HgMg₂Te₃ [Cc], interstitial F (Fᵢ) by the study of a defect (r²SCAN+rVV10, against HSE06's band edges) -> defect's formation energy in mid-gap, under the growth that favours it 0.86 eV, interstitial's formation energy in mid-gap, from its element -3.97 eV
brookite titania [Pbca], Mn at the Ti position (Mn_Ti) by the study of a defect (r²SCAN, against HSE06's band edges) -> defect's formation energy in mid-gap, under the growth that favours it 0.17 eV, defect's formation energy in mid-gap on its cheapest site, under the growth that favours it 0.17 eV
CuCdAlS3 [Cm], Bi on S's site by the study of a defect (r²SCAN, against HSE06's band edges) -> defect's formation energy in mid-gap, under the growth that favours it 2.03 eV
beta-magnesium molybdate, interstitial Si (Siᵢ) by the study of a defect (r²SCAN, against HSE06's band edges) -> defect's formation energy in mid-gap, under the growth that favours it 2.65 eV, interstitial's formation energy in mid-gap, from its element -1.78 eV
Zn₂Si₂SbAs₃ [C2], Al at the Si position (Al_Si) by the study of a defect (r²SCAN, against HSE06's band edges) -> defect's formation energy in mid-gap, under the growth that favours it -0.06 eV, defect's formation energy in mid-gap on its cheapest site, under the growth that favours it -0.06 eV
MgSiAsP [I2₁2₁2₁], interstitial N (Nᵢ) by the study of a defect (r²SCAN, against HSE06's band edges) -> defect's formation energy in mid-gap, under the growth that favours it 2.85 eV, interstitial's formation energy in mid-gap, from its element 0.82 eV
Zr₇Sr₂O₁₆ [R-3], interstitial Br (Brᵢ) by the study of a defect (r²SCAN, against HSE06's band edges, with one trapped carrier's self-interaction removed) -> defect's formation energy in mid-gap, under the growth that favours it 4.53 eV, interstitial's formation energy in mid-gap, from its element 3.45 eV
ZrSnO4 [Cmmm], interstitial Al by the study of a defect (r²SCAN, against HSE06's band edges, with one trapped carrier's self-interaction removed) -> defect's formation energy in mid-gap, under the growth that favours it -0.52 eV, interstitial's formation energy in mid-gap, from its element -4.58 eV
Sn₂ZrO₆ [P-31m], interstitial Na (Naᵢ) by the study of a defect (r²SCAN, against HSE06's band edges, with one trapped carrier's self-interaction removed) -> defect's formation energy in mid-gap, under the growth that favours it 0.66 eV, interstitial's formation energy in mid-gap, from its element -0.91 eV
ilmenite-type VCuO₃ [R-3], N at the O position (N_O) by the study of a defect (r²SCAN, against HSE06's band edges) -> defect's formation energy in mid-gap, under the growth that favours it 2.59 eV
Al₁₇O₂₁N₃ [P1], Be at the Al position (Be_Al) by the study of a defect (r²SCAN, against HSE06's band edges) -> defect's formation energy in mid-gap, under the growth that favours it 2.10 eV
In₄ZnP₄S [R3m], interstitial Cl (Clᵢ) by the study of a defect (r²SCAN, against HSE06's band edges) -> defect's formation energy in mid-gap, under the growth that favours it 1.53 eV, interstitial's formation energy in mid-gap, from its element -0.08 eV